Calculated properties

With DFT-HSE06, we obtain for Mg5Pt3(100) surface (space group I4/mcm) (10.2 Å thick) a theoretical band-gap energy of 0.00 eV.
Calculations on Cu4Ni2SiGeO10 (space group Cm) with DFT-PBEsol yield a theoretical band-gap energy of 0.00 eV.
With HSE06+D3(BJ), we obtain for ScSbSe2Te (space group Cm) a theoretical band-gap energy of 0.72 eV.
Calculations on AgInSnSe4 (space group Imma) with DFT-HSE06 yield a theoretical band-gap energy of 0.68 eV. Experiment gives AgInSnSe4 (tetragonal) a band gap of 0.94 eV.
Calculations on a freestanding sheet of Zr2SeTe3 (space group Pm) (number of layers: 2) with DFT (LDA) yield a theoretical band-gap energy of 0.00 eV.
Calculations on Rb2GeBr2I2 (space group I4/mmm) with DFT-PBEsol yield a theoretical band-gap energy of 1.03 eV.
Calculations on Ti6CrMn5 (space group Cmmm) with DFT-PBEsol yield a theoretical band-gap energy of 0.00 eV.
Calculations on BaLaTe2(10-10) surface (space group R-3m) (8.0 Å thick) with DFT-r2SCAN yield a theoretical band-gap energy of 0.00 eV.
Calculations on CdHg3Se2Te2(11-20) surface (space group R3m) (8.9 Å thick) with DFT-HSE06 yield a theoretical band-gap energy of 1.45 eV.
With DFT-HSE06, we obtain for the (100) surface of Sc4FeRh3 (space group I4/mmm) (11.2 Å film) a theoretical band-gap energy of 0.00 eV.
Calculations on Ti3Zn2O(001) surface (space group P4132) (8.4 Å thick) with HISS yield a theoretical band-gap energy of 0.00 eV.
With DFT-PBEsol, we obtain for Mn2AuN(11-20) surface (space group R-3m) (4.3 Å thick) (remark: doubtful) a theoretical band-gap energy of 0.00 eV.
Calculations on the (110) surface of Sc6S5 (space group C2/m) (15.5 Å film) with DFT-HSE06 yield a theoretical band-gap energy of 0.00 eV.
Calculations on ZnCdHg2Te4 (space group Cm) with DFT-HSE06 yield a theoretical band-gap energy of 0.72 eV.
Calculations on the (10-11) surface of AlB2-type TiB2 (space group P6/mmm) (8.1 Å film) with DFT-r2SCAN yield a theoretical band-gap energy of 0.00 eV. Experiment gives bulk TiB2 (P6/mmm) a band gap of 0 eV (a metal, no gap).
With HSEsol, we obtain for the (11-20) surface of FePt2 (space group P63/mmc) (8.6 Å film) a theoretical band-gap energy of 0.00 eV.
With rev-vdW-DF2, we obtain for a freestanding sheet of Hf2NbSnS8 (space group P2/m) (number of layers: 2) a theoretical band-gap energy of 0.00 eV.
Calculations on ZnSn4(010) surface (space group Ccce) (11.8 Å thick) with DFT-PBEsol yield a theoretical band-gap energy of 0.00 eV.
With r2SCAN+SOC, we obtain for the (001) surface of Y3Cu2Zn4 (space group C2/m) (15.1 Å film) a theoretical band-gap energy of 0.00 eV.
With TPSS, we obtain for PtAgO2 (space group P2/m) a theoretical band-gap energy of 0.43 eV.
With DFT-HSE06, we obtain for the (010) surface of Ga4NP2As (space group Cm) (3.7 Å film) a theoretical band-gap energy of 3.09 eV.
With DFT (LDA), we obtain for Ag6InAl(11-20) surface (space group R-3) (7.6 Å thick) a theoretical band-gap energy of 0.00 eV.
Calculations on Ti4MnRh3 (space group P4/mmm) with DFT-HSE06 yield a theoretical band-gap energy of 0.00 eV.
With DFT-HSE06, we obtain for a film with its surfaces parallel to the (010) planes of NbPd2 (approx. thickness 10 Å, Ni instead of the outermost Pd) a theoretical band-gap energy of 0.00 eV.